Zr₂Si (dizirconium silicide) (P6̄2m); r2SCAN meta-GGA; elastic shear modulus: 75 GPa; Young's modulus (Y): 189 GPa
Cu₃VO₆ (Cmc2₁); r²SCAN+U; average volume per atom: 12.5 Å3/atom
Zr₂ZnAl₃ (R3̄m), (101̄4) surface plane; r2SCAN meta-GGA; surface energy σ: 1.94 J m-2
Sc₄TcGa (P2₁/m); r2SCAN meta-GGA; bulk modulus B: 81 GPa
LiSiF₅ (C2/c), (111) surface plane; r²SCAN+rVV10 (remark: perhaps lowered by a distortion); surface energy σ: 0.29 J m-2
Li3Nd3Te2O12 (Ia-3d), element: Li; DFT (PBEsol) (remark: 4f moments left out); partial atomic volume of the most easily extracted lithium atom: -1.5 Å³; change in net cell magnetisation due to a single neutral Li vacancy: 0.97 μ_B
Li₂Cu₄S₃ (C2/m); r2SCAN meta-GGA; average volume per atom: 15.3 Å3/atom
Ta₂CoB₂ (Immm); r2SCAN meta-GGA; average volume per atom: 10.9 Å3/atom
La₇Ta₈SbO₈N₁₆ (P1), (010) surface plane; r2SCAN meta-GGA (remark: may be polar); surface energy σ: 1.41 J m-2
BaSr3Zr4O12 (Pm); r2SCAN meta-GGA; total magnetic moment per atom: 0.00 μB per atom
Pb₂MnTeO₆ (Fm3̄m); r²SCAN+U; maximum on-site magnetic moment: 4.17 μ_B; Js: 0.00 T; E(lowest non-FM order) − E(FM): -40 meV per magnetic atom
K₂PtAs₂ (Cmcm), (100) surface plane; r2SCAN meta-GGA (remark: perhaps lowered by a distortion); surface energy σ: 0.33 J m-2
Ni₄Ir₂In₂C (P4/mmm); r2SCAN meta-GGA; total magnetic moment per atom: 0.00 μB per atom
Sb₃Te₂S (P3̄m1); HSE06 hybrid DFT; computed band gap: 0.00 eV
Pt9Cu3B5 (P-62m), (10-10) surface; RPBE; energy of hydrogen adsorption with the revised Perdew–Burke–Ernzerhof (RPBE) functional: -0.45 eV; energy of sulfur adsorption with the revised Perdew–Burke–Ernzerhof (RPBE) functional: -1.42 eV; RPBE adsorption energy difference E_ads(H) − E_ads(S): 0.97 eV
NaGaO₂ (sodium gallate) (Pbca), Se interstitial defect; r2SCAN meta-GGA; binding energy for single-Se insertion: -2.60 eV; relaxation volume of one Se interstitial: 18.2 Å³; change in total magnetization of the cell upon insertion of one Se atom: 0.00 μ_B